{"formula": "amorphous ternary oxide containing indium and gallium in a mole ratio of 2 to 1", "case": "In atom (bonded to 5 O at 2.08 to 2.27 Å), quenched structure 7, no defects", "xc": "DFT-r2SCAN", "remark": "such values missed their lab check, which had only other elements; a learned potential made the glass", "¹¹⁵In quadrupole coupling C_Q (eQV_zz/h) [MHz]": -144, "ηQ": 0.22}
{"formula": "HZO", "sg": "Pc", "case": "C(O)-Si(Hf) complex, polar orthorhombic phase, Hf and Zr in alternate (001) planes, charge +1, spin 1/2, on the O site with 2 Hf and 1 Zr at a mean 2.11 Å, about C1 symmetry, nucleus: O with 2 Zr at 2.02 to 2.16 Å and 1 Hf at 2.08 Å, 2.78 Å from the atom with the most spin", "xc": "r²SCAN on HSE06 geometries", "remark": "in a test radical the isotropic part was over 25% off the all-electron value", "¹⁷O isotropic hyperfine coupling constant [MHz]": -10.4, "axial component of the ¹⁷O hyperfine tensor, (A∥ − A_iso)/2 [MHz]": -3.98}
{"formula": "amorphous In-Ga-Zn oxide (In:Ga:Zn = 1:1:2)", "case": "O atom (bonded to 1 Ga and 3 Zn; 3.16 Å from the defect) at an O vacancy with one H 3.7 Å away (charge -1; as H on metal; the missing O was bonded to 2 Ga and 1 Zn; the metals nearest to the vacant site are Zn at 1.4 Å, In at 1.9 Å, Zn at 2.3 Å, Ga at 3.0 Å and Zn at 3.3 Å)", "xc": "DFT-r2SCAN", "remark": "such values missed their lab check; a learned potential made the glass; metals trap two of the electrons, and in HSE06 such forms are almost never as stable as charge +1", "nuclear quadrupole coupling constant C_Q of ¹⁷O [MHz]": -3.65, "ηQ": 0.25}
{"formula": "amorphous Ga-Zn oxide (Ga:Zn = 1:5)", "case": "O atom (bonded to 4 Zn; 3.28 Å from the defect) at an O vacancy holding one H (charge +1; as H on metal; the missing O was bonded to 1 Ga and 2 Zn; nearest metals Ga at 1.8 Å, Zn at 1.9 Å, Zn at 2.4 Å, Zn at 3.3 Å and Zn at 3.6 Å)", "xc": "DFT-r2SCAN", "remark": "not checked against measurements; a learned potential made the glass; without the cell's charged background, about 0.2 eV higher per unit of positive charge; with the core hole its sign may differ", "initial-state O 1s core-level binding energy shift relative to the O average in the defect-free film [eV]": -0.02, "ΔEB(O 1s, initial state) with respect to the same site in the defect-free cell [eV]": 0.22}
{"formula": "InAlP2", "sg": "P-4m2", "case": "Mn(i)", "xc": "DFT-r2SCAN", "remark": "a lower state may be missing", "number of singly occupied orbitals in the +2 charge state": 5, "number of singly occupied orbitals in the +1 charge state": 4, "number of singly occupied orbitals in the 0 charge state": 3, "Mn local moment for q = +2 (PAW sphere) [μ_B]": 3.99, "Mn local moment for q = +1 (PAW sphere) [μ_B]": 3.61, "Mn local moment for q = 0 (PAW sphere) [μ_B]": 3.15}
{"formula": "adsorbed MoCl4 on Mo(321) with preadsorbed CO at 7.2 per nm²", "case": "surface cell area 1.11 nm²", "xc": "r²SCAN+rVV10//rev-vdW-DF2", "remark": "the same calculation in rev-vdW-DF2 missed its lab check on clean surfaces; the layer rearranges into a higher form than its reference, and a lower one may exist; an adsorbed state may be short-lived; it may split as it lands", "coverage-induced change in adsorption energy from the clean surface (positive if weaker) [eV]": 2.41}
{"formula": "alpha-germanium", "case": "Te(Ge), neutral, defect concentration 1 × 10²⁰ cm⁻³", "xc": "r²SCAN + T-matrix and Boltzmann transport", "remark": "this method missed its lab check; sensitive to a small gap between the defect's levels", "mean phonon-defect scattering rate τ⁻¹ at a frequency of 0.5 THz [ns⁻¹]": 0.075, "mean phonon-defect scattering rate τ⁻¹ at a frequency of 1 THz [ns⁻¹]": 1.3, "mean phonon-defect scattering rate τ⁻¹ at a frequency of 1.5 THz [ns⁻¹]": 13, "mean phonon-defect scattering rate τ⁻¹ at a frequency of 2 THz [ns⁻¹]": 76, "mean phonon-defect scattering rate τ⁻¹ at a frequency of 3 THz [ns⁻¹]": 37, "mean phonon-defect scattering rate τ⁻¹ at a frequency of 4 THz [ns⁻¹]": 26}
{"formula": "TS2 for Si–N bond cleavage of Si(NHSiH3)(NH2)2–NH2 by HF2⁻/NH4⁺ in water, a cluster model of Si₃N₄", "case": "3 further explicit waters, etchant at 1 mol/L, its parts already together, associative path; at this point: Si-N breaks", "xc": "B3LYP-D4/C-PCM", "internuclear distance of the scissile Si–N bond to the leaving group [Å]": 2.699, "magnitude of the imaginary frequency ν‡ [cm^-1]": 81}
{"formula": "nickel disilicide", "sg": "Fm-3m", "case": "helium hopping between interstitial positions, pathway passes through substitutional He on the Si site, with the Si atom kicked out", "xc": "RPBE on rescaled r²SCAN geometries", "remark": "not checked against measurements; a lower path may have been missed", "classical energy barrier to three-dimensional migration (no ZPE) [eV]": 2.94, "3D diffusion barrier with r2SCAN zero-point correction [eV]": 2.90}
{"formula": "amorphous In-Ga-Zn oxide (In:Ga:Zn = 3:1:1)", "case": "O atom (bonded to 2 In and 1 Zn; 1.93 Å from the defect) at interstitial H (charge +1; as a hydroxyl; nearest metals Ga at 2.4 Å, Zn at 2.4 Å, Zn at 2.7 Å, In at 3.0 Å and In at 3.2 Å)", "xc": "LAK on r²SCAN geometries", "remark": "such values missed their lab check; a learned potential made the glass", "nuclear quadrupole coupling constant C_Q of ¹⁷O [MHz]": 4.04}
{"formula": "an N vacancy near the interface of SiO2 on Si3N4 (model 2)", "case": "1.2 Å into the amorphous Si3N4 from interface 2, at a site bonded to 3 Si", "xc": "DFT-HSE06", "remark": "one site in one model; a metastable level; the defect moves or rebonds away from this site; this method missed its lab check; includes rebonding", "vertical defect level above the valence band edge of amorphous Si3N4, charge state 0 to +1 [eV]": 0.66, "relaxation energy after the vertical transition from charge 0 to +1 [eV]": 2.26, "ΔQ between the relaxed geometries of charge states +1 and 0 [amu^½ Å]": 12.8}
{"formula": "w-aluminum nitride", "case": "Ga(Al)-Ga(Al) complex, q = 0", "xc": "DFT-r2SCAN", "q_Bader(N) for one atom 1.2 Å from the defect center [e]": -2.02, "q_Bader(N) for one atom 2.1 Å from the defect center [e]": -2.21, "N Bader charge (mean of 2 atoms, 2.5 Å from defect centre) [e]": -2.21, "q_Bader(Al) for one atom 2.7 Å from the defect center [e]": 2.41, "N Bader charge (mean of 2 atoms, 3.1 Å from defect centre) [e]": -2.21, "q_Bader(N) for one atom 3.3 Å from the defect center [e]": -2.22}
{"formula": "zinc blende boron phosphide", "case": "Al(i), defect charge +2, spin moment 1 μB, 1×10²⁰ defects per cm³, phonon-electron scattering not included", "xc": "HSE06 (partly with r²SCAN force constants) + T-matrix and Boltzmann transport", "remark": "the same calculation in r2SCAN missed its lab check on dopants that give free carriers; leaves out scattering by the defect's spin or reorientation; from a small supercell, whose images affect the defect strongly; the force constants are rough", "κ_lat(200 K) [W m-1 K-1]": 400, "κ_lat(400 K) [W m-1 K-1]": 177, "κ_lat(600 K) [W m-1 K-1]": 124}
{"formula": "CH2CHCHC on (010)-oriented NiSi with a mixed Ni/Si terminating layer (crystal axes chosen so that b < a < c)", "xc": "rev-vdW-DF2", "nearest-neighbour C_ads–Si_surf distance [Å]": 1.88, "nearest-neighbour C_ads–Ni_surf distance [Å]": 2.23, "max. C-C bond length (adsorbate) [Å]": 1.47, "max. C-H bond length (adsorbate) [Å]": 1.10}
{"formula": "oxygen vacancy near the a-La2O3/a-SiO2 interface", "case": "5.9 Å into the amorphous SiO2 from interface 1, total charge 0, reaction: Si-Si + H2O → Si-OH + H-Si", "xc": "RPBE", "remark": "one path at one site in one model; not checked against measurements", "energy of the initial state with respect to the neutral site plus free H2O [eV]": -0.07, "transition-state energy relative to the isolated neutral site and gas-phase H2O [eV]": 1.16, "EFS − E(site⁰) − E(H2O, gas) [eV]": -1.00}
{"formula": "gaseous CoI(CO)2", "case": "name: dicarbonyliodocobalt", "xc": "binary-encounter-Bethe (BEB) theory on G0W0 levels//ωB97X-D3(BJ)", "remark": "not checked against measurements", "electron-impact TICS at 70 eV [Å²]": 14.6, "electron-impact TICS at 100 eV [Å²]": 14.5, "electron-impact TICS at 200 eV [Å²]": 12.2, "electron-impact TICS at 500 eV [Å²]": 7.67, "electron-impact TICS at 1000 eV [Å²]": 4.80}
{"formula": "H at an interstitial site in amorphous In-Ga oxide (In:Ga = 1:1 at. ratio)", "case": "sample mean", "xc": "r²SCAN + transition-state theory", "remark": "a learned potential made the glass; the activation energy is too high, to judge by measurements", "log₁₀ D_eff (cm² s⁻¹) at 100 °C, accounting for trapping in charge state -1, with the Fermi level at the conduction-band minimum": -18.7, "log₁₀ D_eff (cm² s⁻¹) at 200 °C, accounting for trapping in charge state -1, with the Fermi level at the conduction-band minimum": -15.0, "log₁₀ D_eff (cm² s⁻¹) at 300 °C, accounting for trapping in charge state -1, with the Fermi level at the conduction-band minimum": -12.7, "log₁₀ D_eff (cm² s⁻¹) at 400 °C, accounting for trapping in charge state -1, with the Fermi level at the conduction-band minimum": -11.0}
{"formula": "gaseous LaEt2(OH)⁺", "case": "doublet, rearranged, cation of: diethyl(hydroxo)lanthanum", "xc": "ωB97X-D3(BJ)", "vibrational zero-point energy [eV]": 3.738}
{"formula": "monoclinic As2Se3", "sg": "P21/c", "case": "Ir on As's site, on the 4e site with 3 Se neighbours at a mean 2.43 Å", "xc": "DD-RSH-CAM", "remark": "a lower state may be missing; spin-orbit coupling matters here, and is left out; less sure for a partly filled d or f shell; a charge may not be stable", "(+2/+1) thermodynamic transition level above the valence band edge [eV]": 0.21, "(+2/+1) thermodynamic transition level below the conduction band edge [eV]": 1.95, "(+1/0) thermodynamic transition level above the valence band edge [eV]": 0.26, "(+1/0) thermodynamic transition level below the conduction band edge [eV]": 1.89, "(-2/-3) thermodynamic transition level above the valence band edge [eV]": 2.01, "(-2/-3) thermodynamic transition level below the conduction band edge [eV]": 0.14}
{"formula": "hydroxylated monoclinic HfO2(-111), with 2.3 terminal OH, 2.3 bridging OH and 2.3 H2O per nm²", "case": "reaction O-H* + AlMe3 → O-AlMe2* + CH4 (first ligand exchange), 1.31 nm² cell", "xc": "ωB97M-V//r²SCAN+rVV10", "remark": "r2SCAN+rVV10 missed its lab check on barriers", "ETS relative to separated reactants [eV]": -0.98, "activation energy of the reverse reaction starting from the adsorbed products [eV]": 2.38}
{"formula": "amorphous InGaZnO4 surface with 6.9 OH groups per nm²", "case": "band of the bend of OH bonded to two Zn (mixed with the bend of OH bonded to Ga; the higher in wavenumber of 2 such; one mode per cell) at the reacting site after the step O-H* + AlMe3 → O-AlMe2* + CH4, cell area 1.2 nm²", "xc": "DFT-PBEsol", "remark": "not checked against measurements; one small patch, and a learned potential made the glass; the product may have lower forms; rough, from few k-points", "infrared intensity per cell, sum of the two in-plane polarizations [km/mol]": 57}
{"formula": "gaseous HfCp2F", "case": "name: bis(cyclopentadienyl)fluorohafnium", "xc": "binary-encounter-Bethe (BEB) theory on G0W0 levels//ωB97X-D3(BJ)", "remark": "not checked against measurements", "electron-impact TICS at 50 eV [Å²]": 28.7, "electron-impact TICS at 70 eV [Å²]": 30.1, "electron-impact TICS at 100 eV [Å²]": 29.2, "electron-impact TICS at 200 eV [Å²]": 23.2, "electron-impact TICS at 500 eV [Å²]": 13.6, "electron-impact TICS at 1000 eV [Å²]": 8.27}
{"formula": "two-layer GeI2 slab with parallel orientation and AbC-AbC stacking order", "case": "stacking sequence read from the bottom up, capital letters denote anions", "xc": "optB86b-vdW", "remark": "not checked against measurements", "interlayer shear mode of rigid layers [cm^-1]": 12.9, "ω_LBM (rigid layers) [cm^-1]": 24.5}
{"formula": "4H-silicon carbide", "sg": "P63mc", "case": "Ag(Si), 4H polytype, charge 0, spin 3/2, on the hexagonal site of Si, about C3v symmetry, nucleus: Si with 4 C at 1.88 to 1.89 Å, 6.18 Å from the atom with the most spin, mean of 3 alike", "xc": "DD-PBE0 on HSE06 geometries", "N↑ − N↓ in the atom's Voronoi cell [electrons]": 0.005}